DFT results

r²SCAN gives an O atom (bonded to 3 In; 3.05 Å from the defect) at an O vacancy (charge 0; the missing O was bonded to 3 In; nearest metals In at 1.9 Å, In at 2.0 Å, In at 3.0 Å, Zn at 3.3 Å and In at 3.6 Å) in a-InGaZnO4 (low density, 4.75 g/cc) (remark: such values missed their lab check; a learned potential made the glass) a quadrupole coupling C_Q of ¹⁷O of 4.19 MHz and a field-gradient asymmetry η of 0.86.